{"formula": "Rb2LiAsO4", "sg": "Cmc21", "xc": "r2SCAN", "remark": "signs depend on the cell's orientation", "second-harmonic coefficient (d31) [pm/V]": 1.09, "second-harmonic coefficient (d33) [pm/V]": -0.87, "second-harmonic coefficient (d32) [pm/V]": -0.34}
{"formula": "Y3GaS6", "sg": "Cmc21", "xc": "r2SCAN", "remark": "signs depend on the cell's orientation", "second-harmonic coefficient (d33) [pm/V]": -9.89, "second-harmonic coefficient (d32) [pm/V]": 7.26, "second-harmonic coefficient (d31) [pm/V]": 6.10}
{"formula": "Ag2MgSnS4", "sg": "I-4", "xc": "r2SCAN", "remark": "signs depend on the cell's orientation", "second-harmonic coefficient (d14) [pm/V]": 12.2, "second-harmonic coefficient (d31) [pm/V]": -1.79}
{"formula": "HfPtSn", "sg": "F-43m", "xc": "r2SCAN", "remark": "signs depend on the cell's orientation", "second-harmonic coefficient (d14) [pm/V]": -68.8}